DFT results

## V5Ga2C3 (R-3m, No. 166), (01-12) face
RPBE results
adsorption energy of whole N2 in RPBE: -0.39 eV

## LaCu2Ge2 (I4/mmm, No. 139), (112) face
RPBE results
adsorption energy of whole N2 in RPBE: -0.14 eV

## TiGe (Pnma, No. 62), (210) face
RPBE results
adsorption energy of whole N2 in RPBE: -0.31 eV

## ordered ZrSb0.5As0.5 (R3m, No. 160), (01-15) face
RPBE results
adsorption energy of whole N2 in RPBE: -0.56 eV

## Ti4C3P (R-3m, No. 166), (01-18) face
RPBE results
adsorption energy of whole N2 in RPBE: -0.05 eV

## Ho4PdGa12 (Im-3m, No. 229), (100) face
RPBE results
adsorption energy of whole N2 in RPBE: -0.29 eV

## Er2FeGa8 (P4/mmm, No. 123), (001) face
RPBE results
adsorption energy of whole N2 in RPBE: -0.26 eV

## Sr4In2N (I41/amd, No. 141), (101) face
RPBE results
adsorption energy of whole N2 in RPBE: -0.19 eV